DFT results

According to GGA-PBEsol, tetragonal Sr3Zr2Se7 (I4/mmm, #139) (fixed Sr3Ru2Se7 cell) has a calculated electronic band gap of 0.0 eV.